4H-SiC, (F_C–P_Si) defect complex, most favourable atomic arrangement for each defect charge | HSE (remark: not checked against measurements) | ΔEf (q = 0) at a hydrostatic volume change ΔV/V0 = -1.5%: 117 meV | ΔEf (q = 0) at a hydrostatic volume change ΔV/V0 = +1.5%: -122 meV | formation enthalpy change of the defect in charge state 0 with uniaxial loading along [100] to +1% strain, preferred orientation: -77 meV